Simulation summary

1. Ag1 Au6 Sb1 [Fmmm]: r²SCAN number of 4d electrons per silver atom in filled states 9.9, silver 4d band centre (filled states only, Fermi level at zero) -4.80 eV, number of 5d electrons per gold atom in filled states 9.8, gold 5d band centre (filled states only, Fermi level at zero) -4.42 eV, number of 5s electrons per antimony atom in filled states 1.9, antimony 5s band centre (filled states only, Fermi level at zero) -9.44 eV